formula; space group; functional; result
hexagonal RuLa; P6₃/mmc; DFT (PBEsol); heat of formation -0.12 eV per atom
tetragonal SnGaMg₆; P4/mmm; DFT-LDA; cell volume per atom 20.9 Å3/atom